DFT results

| Formula | Symmetry | System | Method | Remark | E_f [eV] |
|---|---|---|---|---|---|
| tetragonal V₂MoRu | P4/mmm, No. 123 | neutral missing vanadium atom, 32-atom supercell, elemental reference states | r²SCAN+SOC | - | 3.4 |
| orthorhombic In₂AlP₃ | C222, No. 21 | neutral native phosphorus interstitial, 24-atom supercell, elemental reference states | r²SCAN | - | 3.5 |
| HfAuAl | F-43m | neutral Au-on-Al antisite, 48-atom cell, from the pure elements | r²SCAN | doubtful | 1.4 |
| orthorhombic InGa₅Al₂N₈ | C222, No. 21 | neutral antisite gallium on the aluminum sublattice, 32-atom supercell, elemental reference states | LDA | doubtful: it includes the strain energy of another functional's geometry | 1.9 |
| Ti5Ta2Pd | Fmm2 | neutral O interstitial, 32-atom cell, from the pure elements | SevenNet-l3i5 (machine-learned potential) | doubtful | -5.1 |
| tetragonal ZrTi₂TaGe₂ | P4mm, No. 99 | neutral missing tantalum atom, 24-atom supercell, elemental reference states | PBEsol | - | 3.0 |
| monoclinic K₂Cd₂STe₂ | C2/m, No. 12 | neutral missing tellurium atom, 28-atom supercell, elemental reference states | PBEsol | - | 2.0 |
| Li5CrCl8 | Cmmm | neutral Li vacancy (site 2 of 2), 28-atom cell, from the pure elements | PET-OMat-S (machine-learned potential) | - | 4.0 |